Simulation summary

According to r²SCAN+rVV10, the reaction MoO2(acac)* + H2 → MoHO2* + Hacac on amorphous WO3 with 4.1 OH per nm² (a model of tungsten's native oxide), carrying the product of MoO2(acac)2 → MoO2(acac)* + acac* (cell footprint 1.46 nm²) (remark: one patch of a glass that a learned potential made; the precursor's own reaction is doubtful) has a Bader partial charge on the reacting Mo atom in the transition-state structure of 2.69 e.